With vdW-DF3-opt2, we obtain for MgZnHf2N4 (space group C2) (remark: doubtful: it includes the strain energy of another functional's geometry) a mixing energy relative to ZnHfN2 and MgHfN2 in the I-42d structure of 1.083 meV per atom.